Relaxed structures from a DFT study of interstitial O near the interface of SiO2 on Si0.5Ge0.5(001) strained to Si

They can include metastable forms and reference structures, such as a clean host or a free molecule. Learned potentials proposed many of the starting structures, and made any amorphous part.

A periodic cell (Ge44H6O70Si89, charge -2), relaxed in r2SCAN:
209
Lattice="10.8886 0 0 0 10.8886 0 0.5626 0.159 30.5215" pbc="T T T"
O 2.868 8.178 0.105
O 8.387 2.685 0.236
Si 1.7 7.11 0.597
Si 3.932 9.334 0.638
Si 1.331 1.264 0.722
Si 4.4 4.151 0.658
Si 7.294 1.565 0.774
Si 7.504 7.372 0.777
Si 9.137 9.114 0.756
Si 9.446 3.793 0.864
Si 2.797 5.409 1.861
Ge 5.619 8.253 1.947
Si 8.316 5.509 1.995
Ge 0.142 8.256 1.963
Si 2.816 10.891 2.004
Ge 5.733 2.815 2.062
Si 8.286 10.833 2.111
Ge 0.105 2.641 2.186
Ge 4.199 6.783 3.305
Ge 4.221 1.403 3.363
Si 1.543 4.096 3.386
Ge 9.715 6.812 3.427
Si 1.499 9.569 3.43
Si 7.038 4.18 3.476
Si 6.888 9.576 3.478
Ge 9.612 1.278 3.569
Si 2.879 8.196 4.732
Si 2.896 2.794 4.772
Si 8.326 2.793 4.849
Ge 0.18 5.406 4.841
Ge 5.563 5.447 4.822
Si 8.311 8.225 4.769
Ge 0.153 10.822 4.923
Ge 5.54 10.906 4.867
Ge 1.568 1.405 6.21
Ge 6.976 1.414 6.239
Si 4.196 4.101 6.228
Ge 1.583 6.83 6.209
Ge 6.989 6.855 6.199
Si 4.157 9.518 6.21
Si 9.671 4.083 6.252
Si 9.61 9.502 6.259
Ge 0.174 2.767 7.642
Ge 5.596 2.803 7.638
Si 2.874 5.428 7.626
Si 8.313 5.444 7.576
Ge 0.157 8.201 7.617
Ge 5.576 8.225 7.621
Si 2.854 10.867 7.6
Si 8.29 10.874 7.62
Ge 4.192 1.373 8.992
Ge 9.635 1.373 9.03
Si 1.564 4.095 9.041
Si 6.997 4.157 9.011
Ge 9.647 6.802 9.006
Si 1.536 9.55 9.016
Si 6.956 9.56 9.032
Ge 4.192 6.821 9.057
Si 2.908 2.764 10.42
Si 8.329 2.838 10.384
Ge 11.051 5.418 10.415
Si 2.857 8.244 10.431
Si 8.295 8.19 10.373
Ge 5.56 10.892 10.418
Ge 11.039 10.856 10.431
Ge 5.606 5.423 10.458
Ge 6.949 1.481 11.747
Ge 1.593 1.36 11.813
Si 9.677 4.109 11.837
Ge 1.558 6.795 11.835
Si 9.622 9.484 11.774
Si 4.167 9.588 11.841
Si 4.234 4.064 11.867
Ge 7.008 6.828 11.858
Si 8.423 0.167 12.987
Ge 0.291 2.845 13.171
Si 2.935 5.426 13.232
Ge 10.939 8.112 13.195
Ge 5.551 8.239 13.183
Si 8.327 5.403 13.255
Si 2.847 10.869 13.302
Ge 5.572 2.755 13.354
O 7.542 10.53 14.264
Ge 9.765 1.399 14.412
Si 1.44 9.431 14.538
Si 1.639 4.114 14.627
Ge 4.243 6.856 14.625
Si 7.011 4.13 14.715
Ge 9.607 6.76 14.746
Ge 4.158 1.351 14.816
Si 6.635 9.359 14.938
Si 10.885 10.708 15.791
Si 8.353 2.608 15.899
Si 2.751 8.147 15.977
Ge 11.099 5.343 16.057
Ge 5.784 5.671 16.095
Si 8.189 8.11 16.145
Si 3.012 2.972 16.186
Ge 5.409 10.822 16.357
O 1.045 0.761 16.643
Si 10.042 3.554 17.199
Si 4.213 4.566 17.341
Si 9.379 9.706 17.297
Si 7.267 1.115 17.375
Si 1.793 6.524 17.372
Si 3.791 9.541 17.518
Si 0.776 1.958 17.694
O 2.268 2.611 17.668
Ge 6.877 7.098 17.825
O 3.047 5.597 17.906
O 8.37 10.885 17.881
H 2.826 10.333 18.331
O 5.017 3.96 18.635
H 9.645 3.971 18.559
O 10.012 8.955 18.635
O 6.833 2.001 18.69
O 1.086 7.146 18.71
Si 5.283 8.49 18.926
O 11.214 1.239 19.077
Si 6.325 3.372 19.373
Si 10.615 7.657 19.403
O 7.554 4.433 19.487
O 9.557 6.416 19.474
Si 7.982 6.002 19.677
O 5.903 9.79 19.767
O 4.757 7.466 20.115
Si 10.909 1.236 20.647
O 5.839 3.046 20.871
O 11.029 8.135 20.9
O 9.315 1.165 20.999
O 0.642 2.591 21.244
O 4.622 0.749 21.324
O 7.735 6.322 21.273
Si 5.624 10.372 21.253
O 0.685 10.772 21.264
O 3.248 2.947 21.529
Si 4.707 2.312 21.743
Si 4.564 7.64 21.71
O 1.585 4.951 21.937
Si 10.919 9.418 21.87
O 7.024 10.88 21.86
Si 8.583 0.235 22.116
Si 1.78 3.331 22.103
O 3.033 7.262 22.066
O 4.936 9.172 22.113
O 9.338 9.692 22.137
O 5.518 6.649 22.552
Si 7.025 6.095 22.711
Si 2.319 6.054 22.865
O 7.007 4.528 23.151
O 5.21 2.515 23.276
O 0.776 9.124 23.266
O 8.746 0.947 23.552
O 1.55 2.818 23.616
O 3.466 5.22 23.644
O 7.727 6.947 23.898
O 1.32 6.663 23.974
Si 6.212 3.481 24.108
H 2.006 3.239 24.352
Si 0.666 8.056 24.468
O 10.021 7.765 24.801
Si 8.113 1.196 25.009
O 7.212 2.54 24.957
O 5.356 4.352 25.172
Si 3.937 5.111 25.176
Si 8.591 7.21 25.24
O 7.22 10.786 25.434
O 2.769 4.204 25.844
O 4.068 6.575 25.829
O 1.39 8.637 25.769
O 9.351 1.449 26.014
O 8.745 5.802 26.036
O 7.951 8.347 26.208
O 5.443 8.843 26.217
Si 6.893 9.554 26.447
H 2.857 10.603 26.367
O 0.785 2.689 26.68
Si 4.56 7.667 26.926
Si 2.162 9.446 26.941
Si 10.178 2.236 27.157
Si 2.058 3.566 27.152
O 9.377 3.609 27.496
Si 8.996 5.19 27.52
O 3.258 8.398 27.554
O 3.152 2.621 27.863
O 5.305 4.178 27.923
O 6.932 10.185 27.938
O 5.439 6.851 28.019
O 1.102 9.967 28.042
O 1.65 4.787 28.11
O 5.418 1.472 28.238
O 10.217 6.039 28.191
O 7.625 5.361 28.345
O 10.359 1.182 28.371
Si 4.607 2.837 28.539
Si 6.04 5.464 28.618
Si 6.179 0.255 29.016
Si 0.606 5.552 29.083
Si 11.042 10.772 29.087
O 9.937 9.754 29.687
O 1.422 6.755 29.779
O 5.105 10.242 29.819
H 7.752 7.298 29.868
O 7.266 0.953 29.971
O 4.473 3.134 30.118
O 10.921 4.487 30.133
H 2.456 2.336 30.249
O 5.761 5.4 30.21
O 0.994 0.361 30.365

A periodic cell (Ge44H6O70Si89, charge -2), relaxed in r2SCAN:
209
Lattice="10.8886 0 0 0 10.8886 0 0.5626 0.159 30.5215" pbc="T T T"
O 2.847 8.18 0.098
O 8.367 2.685 0.23
Si 1.68 7.112 0.593
Si 3.912 9.335 0.628
Si 1.311 1.264 0.721
Si 4.376 4.151 0.654
Si 7.275 1.565 0.77
Si 7.483 7.372 0.773
Si 9.114 9.115 0.751
Si 9.425 3.795 0.858
Si 2.774 5.41 1.859
Ge 5.594 8.254 1.938
Si 8.291 5.506 1.991
Ge 0.118 8.255 1.959
Si 2.796 10.89 1.999
Ge 5.709 2.815 2.057
Si 8.262 10.831 2.109
Ge 0.083 2.644 2.179
Ge 4.175 6.789 3.301
Ge 4.195 1.406 3.359
Si 1.516 4.099 3.382
Ge 9.69 6.811 3.423
Si 1.471 9.572 3.425
Si 7.011 4.181 3.473
Si 6.854 9.577 3.471
Ge 9.585 1.285 3.564
Si 2.85 8.199 4.728
Si 2.866 2.795 4.766
Si 8.298 2.797 4.85
Ge 0.15 5.4 4.84
Ge 5.536 5.451 4.817
Si 8.277 8.222 4.755
Ge 0.124 10.824 4.919
Ge 5.509 10.907 4.864
Ge 1.538 1.407 6.21
Ge 6.946 1.413 6.238
Si 4.165 4.106 6.215
Ge 1.554 6.828 6.202
Ge 6.967 6.851 6.203
Si 4.127 9.522 6.21
Si 9.568 9.502 6.241
Si 9.645 4.079 6.258
Ge 5.559 2.808 7.628
Si 2.845 5.423 7.623
Si 8.282 5.428 7.59
Ge 5.554 8.233 7.612
Ge 10.988 8.188 7.59
Si 2.813 10.862 7.603
Si 8.259 10.874 7.621
Ge 0.142 2.762 7.654
Ge 4.15 1.388 8.982
Ge 9.601 1.366 9.046
Si 1.531 4.098 9.045
Si 6.969 4.131 9.02
Ge 4.176 6.82 9.038
Ge 9.62 6.791 9.016
Si 1.453 9.544 8.983
Si 6.925 9.565 9.035
Si 2.87 2.769 10.432
Si 8.289 2.808 10.42
Ge 5.599 5.437 10.449
Ge 11.011 5.397 10.437
Si 2.774 8.222 10.359
Si 8.277 8.197 10.377
Ge 5.518 10.911 10.401
Ge 10.994 10.839 10.45
Si 4.036 9.613 11.725
Ge 1.532 1.368 11.824
Ge 6.892 1.458 11.802
Si 4.217 4.094 11.844
Ge 1.527 6.797 11.83
Si 9.576 9.487 11.816
Si 9.634 4.093 11.872
Ge 6.987 6.852 11.866
Ge 5.432 8.306 13.033
Si 8.208 10.884 13.089
Ge 11.058 2.751 13.237
Si 2.921 5.429 13.232
Ge 10.942 8.121 13.219
Si 8.333 5.439 13.298
Si 2.828 10.896 13.293
Ge 5.556 2.82 13.352
Si 6.701 9.701 14.415
Ge 9.602 1.253 14.491
Si 1.667 4.029 14.617
Ge 4.273 6.891 14.594
Si 1.455 9.443 14.553
Si 7.021 4.154 14.74
Ge 4.154 1.415 14.795
Ge 9.77 6.662 14.796
O 7.451 8.462 15.171
Si 10.924 10.709 15.852
Si 8.389 2.664 15.966
Si 2.806 8.17 15.972
Ge 0.367 5.3 16.087
Ge 5.831 5.742 16.088
Ge 5.621 10.93 16.137
Si 3.061 2.993 16.224
Si 8.497 7.965 16.31
O 1.084 0.86 16.576
Si 10.115 3.585 17.239
Si 4.044 9.583 17.332
Si 7.345 1.143 17.404
Si 4.286 4.61 17.352
Si 1.883 6.555 17.414
Si 9.494 9.721 17.421
Si 0.83 1.976 17.716
O 2.322 2.631 17.71
Ge 7.001 7.054 17.892
O 8.412 10.876 17.913
O 3.134 5.634 17.96
H 3.161 10.502 18.112
O 5.122 3.988 18.619
H 9.708 4.021 18.588
O 6.849 1.957 18.744
O 1.138 7.163 18.74
O 10.082 8.988 18.788
Si 5.397 8.522 18.878
O 0.39 1.175 19.064
Si 6.38 3.357 19.402
O 9.63 6.407 19.536
Si 10.688 7.649 19.49
O 7.643 4.377 19.557
Si 8.061 5.953 19.738
O 5.969 9.817 19.749
O 4.73 7.535 20.03
Si 10.953 1.206 20.636
O 5.845 3.054 20.888
O 9.358 1.137 20.983
O 11.111 8.101 20.994
O 0.667 2.584 21.203
Si 5.665 10.37 21.239
O 4.654 0.739 21.316
O 7.822 6.287 21.329
O 0.732 10.76 21.291
O 3.259 2.926 21.528
Si 4.573 7.644 21.636
Si 4.719 2.299 21.748
O 1.61 4.949 21.906
Si 10.966 9.416 21.922
O 7.06 10.873 21.863
O 3.048 7.262 22.019
Si 8.62 0.228 22.115
Si 1.79 3.329 22.081
O 4.977 9.157 22.079
O 9.379 9.686 22.154
O 5.522 6.611 22.432
Si 7.015 6.076 22.715
Si 2.339 6.059 22.831
O 6.991 4.515 23.168
O 5.208 2.491 23.285
O 0.795 9.155 23.341
O 8.766 0.96 23.543
O 1.531 2.828 23.593
O 3.483 5.231 23.625
O 1.339 6.664 23.94
O 7.628 6.948 23.938
Si 6.201 3.463 24.122
H 1.973 3.254 24.336
Si 0.644 8.019 24.479
O 9.987 7.693 24.716
Si 8.122 1.191 25.001
O 7.21 2.528 24.963
O 5.332 4.326 25.181
Si 3.928 5.111 25.166
Si 8.562 7.195 25.236
O 7.235 10.775 25.416
O 2.739 4.226 25.827
O 4.074 6.575 25.817
O 1.298 8.53 25.847
O 9.355 1.441 26.011
O 8.715 5.79 26.038
O 7.982 8.356 26.215
O 5.462 8.831 26.204
H 2.772 10.542 26.271
Si 6.905 9.552 26.441
O 0.774 2.696 26.672
Si 4.567 7.667 26.915
Si 2.123 9.406 26.934
Si 2.047 3.576 27.14
Si 10.173 2.234 27.155
O 9.364 3.601 27.496
Si 8.982 5.182 27.52
O 3.266 8.403 27.537
O 3.147 2.629 27.836
O 5.301 4.179 27.921
O 6.925 10.194 27.928
O 5.438 6.851 28.013
O 1.643 4.785 28.113
O 1.112 9.966 28.061
O 5.403 1.472 28.234
O 10.207 6.035 28.175
O 10.361 1.179 28.367
O 7.618 5.355 28.359
Si 4.594 2.841 28.53
Si 6.032 5.464 28.621
Si 6.166 0.255 29.008
Si 0.591 5.553 29.077
Si 11.032 10.767 29.091
O 9.919 9.75 29.68
O 1.403 6.759 29.772
O 5.091 10.239 29.808
H 7.731 7.302 29.864
O 7.249 0.953 29.966
O 4.446 3.139 30.109
O 10.898 4.494 30.128
H 2.429 2.326 30.233
O 5.739 5.403 30.211
O 0.965 0.355 30.382

A periodic cell (Ge44H6O70Si89), relaxed in HSE06:
209
Lattice="10.8886 0 0 0 10.8886 0 0.5626 0.159 30.5215" pbc="T T T"
O 2.848 8.113 0.151
O 8.364 2.627 0.267
Si 1.678 7.04 0.597
Si 3.911 9.279 0.635
Si 1.289 1.19 0.724
Si 4.369 4.116 0.652
Si 7.479 7.302 0.746
Si 9.111 9.06 0.718
Si 7.264 1.511 0.776
Si 9.437 3.74 0.838
Si 2.775 5.358 1.878
Ge 0.1 8.179 1.946
Ge 5.6 8.178 1.927
Ge 5.684 2.744 2.048
Si 8.283 5.445 1.976
Si 2.771 10.813 2.007
Si 8.253 10.765 2.099
Ge 0.098 2.602 2.178
Ge 4.183 1.326 3.347
Ge 4.183 6.719 3.291
Si 1.515 4.043 3.398
Si 6.995 4.104 3.45
Ge 9.679 6.733 3.408
Si 1.452 9.485 3.418
Ge 9.601 1.207 3.529
Si 6.853 9.497 3.465
Si 2.838 8.11 4.718
Si 2.854 2.701 4.77
Si 8.287 2.696 4.818
Ge 0.13 5.337 4.836
Ge 5.52 5.367 4.794
Si 8.262 8.12 4.766
Ge 5.493 10.829 4.849
Ge 0.104 10.739 4.902
Ge 1.511 1.309 6.188
Ge 6.931 1.325 6.213
Si 4.162 4.02 6.199
Si 9.621 3.989 6.223
Ge 6.927 6.742 6.188
Ge 1.531 6.753 6.189
Si 4.112 9.437 6.186
Si 9.566 9.41 6.23
Ge 5.545 2.704 7.61
Ge 10.998 2.653 7.62
Si 2.83 5.345 7.597
Si 8.242 5.312 7.574
Ge 5.52 8.12 7.589
Ge 10.982 8.097 7.599
Si 2.788 10.769 7.584
Si 8.245 10.775 7.597
Ge 4.137 1.278 8.944
Ge 9.596 1.242 9.016
Si 1.504 3.998 8.984
Si 6.942 3.998 9.031
Ge 4.145 6.727 9.029
Ge 9.58 6.683 8.961
Si 6.905 9.444 8.988
Si 1.45 9.453 9.002
Ge 10.959 5.286 10.349
Si 8.245 8.074 10.343
Ge 5.497 10.784 10.345
Si 8.25 2.611 10.419
Si 2.831 2.652 10.364
Ge 5.558 5.337 10.425
Si 2.759 8.118 10.401
Ge 10.976 10.752 10.457
Si 4.084 9.51 11.749
Ge 6.872 1.212 11.808
Ge 1.524 1.289 11.811
Si 9.629 3.939 11.77
Si 4.162 3.962 11.773
Ge 1.4 6.691 11.767
Ge 6.956 6.732 11.83
Si 9.542 9.368 11.779
Si 2.78 5.298 13.09
Ge 5.484 8.201 13.089
Ge 5.503 2.622 13.22
Ge 11.021 2.654 13.214
Si 8.317 5.257 13.159
Ge 10.851 8.002 13.217
Si 8.159 10.627 13.17
Si 2.833 10.816 13.263
Ge 9.551 1.157 14.425
Ge 4.108 6.743 14.387
Si 6.962 3.947 14.532
Si 1.426 9.372 14.477
Si 1.546 4.031 14.598
Ge 9.508 6.591 14.739
Si 6.82 9.35 14.679
Ge 4.181 1.304 14.775
Ge 5.829 5.676 15.69
Si 10.789 10.544 15.735
Si 8.344 2.575 15.877
Si 7.509 7.387 15.866
Si 2.793 8.094 15.854
Si 3.059 2.987 16.113
Ge 11.104 5.331 16.091
Ge 5.65 10.834 16.193
O 9.755 9.522 16.514
O 0.74 0.502 16.825
Si 10.055 3.505 17.171
Si 4.314 4.702 17.237
Si 3.988 9.491 17.275
Si 1.82 6.599 17.35
Si 7.329 1.213 17.478
O 2.261 2.451 17.471
Si 0.756 1.865 17.69
O 3.096 5.66 17.789
H 3.022 10.401 17.947
Si 9.024 9.548 17.983
O 8.415 0.169 18.157
Ge 7.431 7.842 18.197
H 9.557 3.898 18.505
O 5.115 4.182 18.545
O 6.862 2.231 18.667
O 1.211 7.285 18.701
Si 5.363 8.683 18.942
O 10.182 9.121 19.049
O 0.475 1.365 19.187
Si 6.392 3.621 19.349
O 7.583 4.739 19.41
O 9.816 6.471 19.639
Si 10.847 7.739 19.613
O 5.687 10.101 19.713
Si 8.201 6.212 19.794
O 4.858 7.627 20.095
Si 11.025 1.334 20.746
O 5.885 3.288 20.835
O 9.428 1.236 21.058
O 0.453 8.182 21.09
O 0.703 2.715 21.327
Si 5.635 10.545 21.264
O 4.72 0.959 21.426
O 7.94 6.41 21.387
O 0.815 10.88 21.371
O 3.316 3.136 21.495
Si 4.781 2.538 21.744
Si 4.669 7.769 21.702
O 7.133 10.885 21.731
O 1.647 5.078 22.009
Si 11.067 9.517 21.977
Si 8.663 0.256 22.104
Si 1.864 3.461 22.142
O 3.158 7.344 22.064
O 4.993 9.31 22.103
O 9.46 9.733 22.109
O 5.658 6.793 22.513
Si 7.142 6.226 22.779
Si 2.425 6.177 22.901
O 7.108 4.673 23.248
O 5.273 2.736 23.267
O 0.811 9.289 23.435
O 8.72 0.922 23.565
O 1.706 2.891 23.637
O 3.565 5.335 23.685
O 1.455 6.815 24.009
O 7.801 7.094 23.968
Si 6.289 3.611 24.16
H 2.159 3.304 24.376
Si 0.749 8.148 24.569
O 10.131 7.759 24.917
Si 8.101 1.216 25.014
O 7.249 2.591 24.958
O 5.421 4.443 25.244
Si 3.979 5.156 25.224
Si 8.667 7.282 25.316
O 7.183 10.835 25.467
O 2.812 4.2 25.836
O 4.039 6.588 25.941
O 1.466 8.692 25.885
O 9.347 1.436 26.015
O 8.731 5.853 26.088
O 5.504 8.798 26.228
O 8.046 8.441 26.265
Si 6.913 9.578 26.462
H 2.909 10.681 26.496
O 0.788 2.669 26.645
Si 4.6 7.679 26.99
Si 2.237 9.499 27.045
Si 10.188 2.223 27.137
Si 2.053 3.554 27.11
O 9.401 3.604 27.482
Si 8.986 5.174 27.533
O 3.35 8.466 27.65
O 3.123 2.612 27.857
O 5.282 4.161 27.959
O 6.899 10.187 27.961
O 1.615 4.763 28.069
O 5.472 6.842 28.078
O 10.184 6.019 28.247
O 1.168 9.977 28.161
O 5.372 1.461 28.288
O 10.374 1.169 28.359
O 7.619 5.291 28.377
Si 4.562 2.828 28.549
Si 6.04 5.433 28.641
Si 6.137 0.235 29.028
Si 0.592 5.499 29.071
Si 11.006 10.756 29.106
O 9.891 9.712 29.663
O 1.424 6.678 29.789
H 7.739 7.23 29.84
O 5.076 10.214 29.846
O 7.231 0.906 29.992
O 4.381 3.133 30.127
O 10.929 4.423 30.13
H 2.453 2.17 30.2
O 5.76 5.355 30.24
O 0.835 0.327 30.472

A periodic cell (Ge44H6O70Si89, charge -1, net moment 1 μB), relaxed in HSE06:
209
Lattice="10.8886 0 0 0 10.8886 0 0.5626 0.159 30.5215" pbc="T T T"
O 2.872 8.15 0.142
O 8.376 2.667 0.261
Si 4.404 4.151 0.633
Si 1.703 7.076 0.595
Si 3.94 9.311 0.637
Si 1.324 1.225 0.713
Si 7.285 1.539 0.769
Si 7.511 7.346 0.773
Si 9.15 9.101 0.75
Si 9.443 3.778 0.852
Si 2.812 5.396 1.875
Ge 5.627 8.223 1.948
Ge 5.718 2.792 2.049
Si 8.311 5.489 2.006
Ge 0.144 8.221 1.966
Si 2.808 10.861 2.009
Si 8.283 10.817 2.115
Ge 0.113 2.627 2.174
Ge 4.209 6.764 3.313
Ge 4.213 1.381 3.358
Si 1.54 4.081 3.392
Ge 9.715 6.785 3.429
Si 1.491 9.542 3.435
Si 7.017 4.155 3.475
Si 6.882 9.553 3.482
Ge 9.621 1.263 3.558
Si 2.877 8.172 4.747
Si 2.887 2.762 4.784
Ge 5.557 5.432 4.834
Si 8.307 8.191 4.783
Si 8.319 2.763 4.853
Ge 0.175 5.39 4.85
Ge 0.145 10.804 4.925
Ge 5.531 10.896 4.869
Ge 1.55 1.38 6.218
Ge 6.96 1.393 6.247
Si 4.189 4.082 6.23
Ge 1.567 6.814 6.215
Ge 6.98 6.826 6.215
Si 4.154 9.508 6.218
Si 9.663 4.063 6.255
Si 9.605 9.481 6.26
Si 2.868 5.417 7.636
Si 8.303 5.412 7.612
Ge 0.14 8.172 7.631
Ge 5.583 8.213 7.625
Si 2.837 10.851 7.622
Si 8.288 10.858 7.632
Ge 0.156 2.733 7.659
Ge 5.576 2.775 7.651
Ge 4.173 1.36 9.011
Si 1.542 4.079 9.043
Si 6.982 4.101 9.043
Ge 4.206 6.808 9.043
Ge 9.643 6.775 9.028
Si 1.498 9.533 9.035
Si 6.951 9.55 9.048
Ge 9.632 1.332 9.054
Si 2.871 2.743 10.442
Si 8.296 2.746 10.436
Ge 11.037 5.393 10.435
Si 2.848 8.209 10.416
Si 8.303 8.185 10.399
Ge 5.563 10.907 10.435
Ge 5.6 5.42 10.461
Ge 11.008 10.828 10.484
Si 9.653 4.058 11.828
Ge 1.548 6.79 11.824
Si 4.15 9.587 11.806
Ge 1.54 1.362 11.855
Ge 6.938 1.403 11.871
Si 4.219 4.065 11.855
Ge 6.997 6.822 11.86
Si 9.595 9.469 11.851
Ge 11.045 2.759 13.246
Si 2.913 5.417 13.229
Si 8.309 5.358 13.234
Ge 10.98 8.092 13.228
Ge 5.535 8.252 13.156
Si 8.226 10.825 13.205
Si 2.868 10.889 13.295
Ge 5.558 2.789 13.359
Ge 9.596 1.327 14.524
Si 1.472 9.491 14.546
Si 1.59 4.092 14.623
Ge 4.251 6.859 14.609
Si 6.814 9.567 14.623
Si 6.981 4.162 14.745
Ge 9.62 6.664 14.691
Ge 4.152 1.41 14.803
O 9.608 9.44 15.047
Si 8.487 8.451 15.812
Si 10.735 10.575 15.8
Si 2.787 8.186 15.933
Si 8.329 2.684 15.975
Ge 11.099 5.345 16.076
Ge 5.843 5.792 16.112
Si 3.007 3.017 16.191
Ge 5.562 10.887 16.173
O 0.963 0.726 16.572
Si 10.072 3.559 17.243
Si 4.193 4.686 17.349
Si 1.757 6.629 17.345
Si 7.236 1.197 17.427
Si 3.965 9.57 17.371
Si 0.771 1.895 17.646
O 2.258 2.576 17.625
Si 9.37 9.831 17.648
Ge 7.071 7.279 17.751
O 2.995 5.687 17.885
H 3.049 10.489 18.1
O 8.271 10.976 18.073
H 9.684 3.977 18.605
O 1.014 7.317 18.634
O 6.672 2.086 18.677
O 4.945 4.088 18.666
Si 5.377 8.549 18.883
O 9.812 8.986 18.984
O 11.229 1.197 19.055
Si 6.254 3.476 19.374
O 7.508 4.509 19.42
Si 10.608 7.669 19.524
O 9.621 6.377 19.552
Si 8.014 6.048 19.667
O 5.923 9.86 19.737
O 4.803 7.524 20.049
Si 10.946 1.221 20.629
O 5.808 3.156 20.883
O 9.358 1.148 21.005
O 11.125 8.098 21.003
O 0.668 2.591 21.198
Si 5.656 10.402 21.234
O 4.687 0.796 21.314
O 7.757 6.325 21.269
O 0.734 10.767 21.26
O 3.247 2.939 21.567
Si 4.592 7.669 21.646
Si 4.723 2.35 21.751
O 1.604 4.961 21.914
Si 10.981 9.43 21.911
O 7.071 10.845 21.853
O 3.068 7.255 21.992
Si 8.622 0.222 22.119
Si 1.771 3.341 22.088
O 4.938 9.201 22.063
O 9.4 9.695 22.168
O 5.543 6.691 22.505
Si 7.036 6.119 22.697
Si 2.349 6.073 22.82
O 7.005 4.564 23.169
O 5.24 2.528 23.277
O 0.823 9.185 23.326
O 8.745 0.95 23.552
O 1.488 2.85 23.599
O 3.484 5.248 23.626
O 1.363 6.699 23.929
O 7.731 6.966 23.894
Si 6.223 3.502 24.113
H 1.944 3.27 24.331
Si 0.692 8.06 24.469
O 10.048 7.742 24.773
Si 8.113 1.21 25.001
O 7.229 2.563 24.957
O 5.343 4.347 25.178
Si 3.934 5.118 25.157
Si 8.611 7.224 25.221
O 7.214 10.811 25.444
O 2.754 4.222 25.826
O 4.071 6.571 25.834
O 1.383 8.585 25.813
O 9.35 1.449 26.013
O 8.752 5.824 26.038
O 7.988 8.377 26.184
O 5.47 8.823 26.212
Si 6.907 9.558 26.43
H 2.833 10.59 26.352
O 0.794 2.674 26.674
Si 4.576 7.66 26.918
Si 2.166 9.425 26.945
Si 10.186 2.23 27.142
Si 2.064 3.561 27.125
O 9.398 3.612 27.488
Si 9.008 5.19 27.503
O 3.29 8.406 27.558
O 3.168 2.626 27.834
O 5.343 4.155 27.928
O 6.924 10.173 27.934
O 5.446 6.834 28.016
O 1.65 4.755 28.114
O 1.118 9.946 28.064
O 10.227 6.03 28.193
O 5.411 1.46 28.271
O 7.645 5.359 28.347
O 10.37 1.169 28.358
Si 4.609 2.835 28.528
Si 6.06 5.454 28.604
Si 6.179 0.234 29.011
Si 0.61 5.528 29.071
Si 11.038 10.757 29.074
O 9.931 9.741 29.69
O 1.436 6.715 29.788
O 5.116 10.222 29.834
H 7.778 7.271 29.865
O 7.267 0.916 29.979
O 4.436 3.156 30.104
O 10.913 4.482 30.136
H 2.49 2.267 30.241
O 5.777 5.391 30.202
O 0.963 0.337 30.379
